{"formula": "Zr2TaS5Te", "sg": "Cm", "case": "-0.5% biaxial strain in the (001) plane", "xc": "r2SCAN+D3(BJ)", "volume [Å³/atom]": 23.1}